mBJ gives K2YBiS4 in P2/m (remark: doubtful) a mh* (harmonic average over directions) of 0.801 m₀.
DFT-LDA predicts that Mg3MoO6 in No. 12 has a mh* (harmonic average over directions) of 2.467 m₀.
GGA-PBEsol gives GaSeS in No. 53 (remark: doubtful: it relaxed to a cell whose proportions differ from the given one's by over 8%) a mh* (harmonic average over directions) of 0.640 m₀.
GGA-PBEsol predicts that HgMgSeTe in No. 31 has a mh* (harmonic average over directions) of 0.398 m₀.
GGA-PBEsol predicts that NaMoGa2F6 in No. 225 (remark: doubtful) has a mh* (harmonic average over directions) of 6.418 m₀.
GGA-PBEsol gives yttrium oxytelluride in No. 139 a mh* (harmonic average over directions) of 0.408 m₀.
TASK predicts that CuCN in R3m has a mh* (harmonic average over directions) of 2.412 m₀.
r²SCAN+D3(BJ) gives In3Se2S in No. 156 a mh* (harmonic average over directions) of 0.260 m₀.
r²SCAN gives BeMnO2 in No. 122 (remark: not the ground state; doubtful) a mh* (harmonic average over directions) of 2.817 m₀.
r²SCAN+SOC gives CsBiSSe in No. 160 (-0.8% (0001) biaxial strain) (remark: doubtful) a mh* (harmonic average over directions) of 0.700 m₀.
GLLB-SC gives Mg2BeCd3Se6 in No. 156 a mh* (harmonic average over directions) of 0.437 m₀.
HSE06+D3 predicts that GeClF3 in No. 36 (at a pressure of 3 GPa) (remark: doubtful) has a mh* (harmonic average over directions) of 3.483 m₀.
rVV10 predicts that C6H2Cl4 in No. 14 has a mh* (harmonic average over directions) of 2.475 m₀.
r²SCAN gives Rb2Pt3S4 in No. 69 (-3% (001) biaxial strain) (remark: doubtful) a mh* (harmonic average over directions) of 1.713 m₀.
GGA-PBEsol gives Zn6Hg2S6TeSe in No. 44 (-0.8% (001) biaxial strain) a mh* (harmonic average over directions) of 0.220 m₀, a total energy per atom referenced to zero strain of 0.723 meV/atom and an avg. in-plane stress (+ = tension) of -0.588 GPa.
mBJ gives In2TeSe in No. 69 a mh* (harmonic average over directions) of 0.362 m₀.
r²SCAN predicts that Ga2Al2SbAs3 in No. 156 has a mh* (harmonic average over directions) of 0.218 m₀.
r²SCAN gives K2CaH4 in I4/mmm (remark: doubtful) a mh* (harmonic average over directions) of 2.614 m₀.
r²SCAN predicts that Ag2AlGaS4 in No. 82 has a mh* (harmonic average over directions) of 0.759 m₀.
r²SCAN gives Rb2SiAsP in No. 46 (with the lattice vectors of K2SiAsP) a mh* (harmonic average over directions) of 0.736 m₀.
BLYP gives MgZn3STe3 in No. 38 (uniaxial strain ∥ [100]: -1%) a mh* (harmonic average over directions) of 0.242 m₀.
TASK gives C16Cl8N2 in No. 2 (remark: doubtful) a mh* (harmonic average over directions) of 6.057 m₀.
PBEsol+D3(BJ) predicts that C6H18Si2Te in C2/c has a mh* (harmonic average over directions) of 3.275 m₀.
r²SCAN predicts that MgHgS2 in No. 26 has a mh* (harmonic average over directions) of 0.567 m₀.
GGA-PBEsol predicts that CdZn3S2Se2 in Cmm2 has a mh* (harmonic average over directions) of 0.284 m₀, a GH of 26.32 GPa, a VRH-averaged elastic modulus E of 69.87 GPa, a VRH Poisson's ratio of 0.328 and a polycrystalline longitudinal sound velocity of 4.539 km s⁻¹.
r²SCAN+D3(BJ) gives C6H2F4O2 in No. 14 (+3% (010) biaxial strain) (remark: doubtful) a mh* (harmonic average over directions) of 8.179 m₀.
HSE gives In2ZrBr2I4 in No. 12 (remark: doubtful) a mh* (harmonic average over directions) of 0.831 m₀.
rVV10 predicts that C4H9NO3 in No. 19 (remark: doubtful) has a mh* (harmonic average over directions) of 2.658 m₀.
rVV10 gives dibromogermane in No. 12 (remark: doubtful) a mh* (harmonic average over directions) of 1.819 m₀.
N12-SX gives Se2S in No. 1 (remark: doubtful) a mh* (harmonic average over directions) of 1.395 m₀.
r²SCAN gives MgCdHg2Se4 in I-42m a mh* (harmonic average over directions) of 0.188 m₀.
r²SCAN predicts that CdMg2SSe2 in Imm2 has a mh* (harmonic average over directions) of 0.525 m₀.